Simulation summary

Within HSE06 on r2SCAN geometries, an O atom (bonded to 1 In, 1 Ga and 2 Zn; 3.09 Å from the defect) at interstitial H (charge -1; as H on metal; nearest metals Zn at 1.6 Å, Zn at 1.8 Å, Ga at 2.6 Å, Zn at 2.7 Å and In at 3.2 Å) in InGaZnO$_{4}$ in the amorphous phase (remark: such values missed their lab check; a learned potential made the glass; usually not the lowest form at this charge; the sign means little, as η is near 1) is found to have a ¹⁷O QCC (C_Q) of -1.91 MHz.